Computed values

Crystal	Case	Method	Remark	Result
amorphous InGaZnO$_{4}$ generated with a cooling rate of 270 K/ps	O atom (bonded to 1 In, 1 Ga and 1 Zn; to 2 In, 1 Ga and 1 Zn without the defect; 3.99 Å from the defect) at an O vacancy holding two H (charge +2; as one H on metal and a hydroxyl; the missing O was bonded to 2 Ga and 1 Zn; nearest metals Ga at 1.8 Å, Zn at 1.9 Å, Ga at 2.4 Å, In at 2.8 Å and Zn at 3.6 Å)	DFT (r2SCAN)	such values missed their lab check; a learned potential made the glass; includes a lasting rearrangement of the glass	NQCC C_Q for ¹⁷O 4.06 MHz; EFG asymmetry parameter η 0.46
amorphous In-Ga-Zn-O (In:Ga:Zn = 1:1:2)	O atom (bonded to 2 Ga and 2 Zn; to 2 Ga and 1 Zn without the defect; 3.24 Å from the defect) at an O vacancy (charge 0; the missing O was bonded to 1 In and 2 Ga; nearest metals Ga at 1.5 Å, Ga at 1.6 Å, In at 2.3 Å, Zn at 3.1 Å and Ga at 3.4 Å)	DFT (r2SCAN)	such values missed their lab check; a learned potential made the glass	NQCC C_Q for ¹⁷O 3.16 MHz; EFG asymmetry parameter η 0.66
indium zinc oxide (amorphous, 2 In per 1 Zn)	O atom (bonded to 3 In and 1 Zn; 3.49 Å from the defect) at interstitial H (charge +1; as a hydroxyl; nearest metals Zn at 2.3 Å, In at 2.6 Å, In at 2.7 Å, In at 2.8 Å and In at 2.8 Å)	HSE06 on r2SCAN geometries	such values missed their lab check; a learned potential made the glass	NQCC C_Q for ¹⁷O -2.89 MHz